{"formula": "tetragonal Pt9PdTi2", "sg": "P4/mmm", "xc": "DFT-r2SCAN", "ε2^inter(3 eV)": 21, "ε2^inter(5 eV)": 5.5}